- Rh (space group Fm-3m, No. 225), foreign W atom on the (111) crystal face, W adatom in a terrace hcp hollow of the unreconstructed stepped (332) surface, 12.3 Å terraces separated by close-packed B steps with triangular microfacets, one adatom per 8.0 Å of step: GGA-PBEsol (remark: converged only to about 0.04 eV) work function change relative to the clean surface -0.58 eV
- α-cristobalite SiO2(101) with 4.9 single silanols per nm², etch step (*NH)2(*O)SiF + H(g) → (*NH)2SiHF + *O• (H• breaking the Si-O back bond, from the Si side; NH in place of two of the site's O neighbours), 1.63 nm² cell: HSE06-D3(BJ)//r2SCAN+rVV10 (remark: not checked against measurements) binding energy of the reactant to the surface (negative if bound) -0.05 eV, energy change on forming the product from the separated reactants 2.17 eV
- a-In–Ga–Zn–O with cation ratio In:Ga:Zn = 2:1:1, In atom (bonded to 6 O; 3.80 Å from the defect) at an O vacancy with one H 2.3 Å away (charge -1; as H on metal; the missing O was bonded to 1 In and 2 Ga; the metals nearest to the vacant site are Ga at 1.7 Å, In at 1.7 Å, Ga at 2.2 Å, Zn at 3.2 Å and In at 3.2 Å): HSE06 on r2SCAN geometries (remark: such values missed their lab check, which had only other elements; a learned potential made the glass; it may ionize in a larger cell; metals trap two of the electrons, and in HSE06 such forms are almost never as stable as charge +1) C_Q(¹¹⁵In) -110 MHz
- ZnEt2 adsorbed on hydroxylated monoclinic ZrO2(001), with 7.5 bridging OH per nm², intact molecule, surface coverage 0.93 nm^-2: RPBE-D3//r2SCAN+rVV10 (remark: not checked against measurements) adsorption energy E_ads (negative = exothermic) -0.93 eV